Computed values

α-GaN, In-vacancy pair (In_Ga–V_Ga), charge -2, spin 1/2, about Cs symmetry, nucleus: Ga with 4 N at 1.85 to 1.99 Å, 3.84 Å from the atom with the most spin, mean of 2 alike by HSE → nuclear quadrupole coupling constant (NQCC) of gallium-69 -31.4 MHz, nuclear quadrupole coupling asymmetry η 0.13, net spin within the atom's Voronoi cell -0.001 electrons, l = 1 component of the spin population in the atom's PAW sphere -0.001 electrons